Computed values

Crystal & Case & Functional & Remark & Initial-state Ga 1s binding energy relative to the average for gallium in the defect-free film [eV] & Ga 1s binding energy shift in the initial-state approximation, relative to the same atom without the defect [eV] \\
\hline
non-crystalline InGaZnO$_4$ & Ga atom (bonded to 5 O; 3.96 Å from the defect) at an O vacancy (charge 0; the missing O was bonded to 1 In and 3 Zn; nearest metals Zn at 1.6 Å, In at 1.7 Å, Zn at 1.8 Å, Zn at 2.8 Å and Zn at 3.3 Å) & DFT (r2SCAN) & not checked against measurements; a learned potential made the glass; includes a lasting rearrangement of the glass; with the core hole its sign may differ & -0.28 & -0.13 \\
a-InGaZnO (In:Ga:Zn = 1:1:4) & Ga atom (bonded to 3 O and 1 H; to 4 O without the defect; 1.87 Å from the defect) at an O vacancy holding one H (charge +1; as H on metal; the missing O was bonded to 2 Ga and 1 Zn; nearest metals Zn at 1.9 Å, Ga at 1.9 Å, Ga at 1.9 Å, Ga at 3.2 Å and Ga at 3.4 Å) & DFT (r2SCAN) & not checked against measurements; a learned potential made the glass; without the cell's charged background, about 0.2 eV higher per unit of positive charge; with the core hole its sign may differ & 0.63 & 0.80 \\
amorphous Ga2O3 & Ga atom (bonded to 4 O; 3.93 Å from the defect) at an O vacancy (charge 0; the missing O was bonded to 2 Ga; nearest metals Ga at 1.3 Å, Ga at 1.6 Å, Ga at 3.0 Å, Ga at 3.5 Å and Ga at 3.7 Å) & DFT (r2SCAN) & not checked against measurements; a learned potential made the glass; includes a lasting rearrangement of the glass; with the core hole its sign may differ & -0.09 & -0.14 \\
a-InGaZnO (In:Ga:Zn = 1:1:2) & Ga atom (with a share of the trapped electrons; neighbours O at 1.85, 1.85 and 1.87 Å; nearest metal In at 2.56 Å; 2.82 Å from the defect) at interstitial H (charge -1; as a hydroxyl; nearest metals Ga at 2.5 Å, In at 2.7 Å, Ga at 2.8 Å, In at 3.0 Å and Zn at 3.1 Å) & DFT (r2SCAN) & not checked against measurements; a learned potential made the glass; the structure isn't a minimum in HSE06; metals trap two of the electrons, and in HSE06 such forms are almost never as stable as charge +1; includes a lasting rearrangement of the glass; without the cell's charged background, about 0.2 eV higher per unit of positive charge; with the core hole its sign may differ & 0.05 & 0.39 \\